Simulation summary

We ran r2SCAN meta-GGA on an O atom (bonded to 3 In; 2.71 Å from the defect) at an O vacancy (charge 0; the missing O was bonded to 3 In and 1 Ga; nearest metals Ga at 1.8 Å, In at 2.0 Å, In at 2.3 Å, In at 2.6 Å and Ga at 3.6 Å) in amorphous-phase InGaZnO₄ (remark: such values missed their lab check; a learned potential made the glass; it may ionize in a larger cell) and found that its ¹⁷O quadrupole coupling C_Q (eQV_zz/h) is 4.96 MHz and its quadrupolar asymmetry parameter η_Q is 0.48.